Calculated properties

tetragonal magnesium zirconium trioxide (MgZrO₃) (No. 99) by MACE-MPA-0+D3(BJ) (machine-learned potential) → volume 14.6 Å^3/atom
tetragonal BaLaCo₂O₆ (No. 123), NM calculation by DFT-PBE → calculated Eg 0.00 eV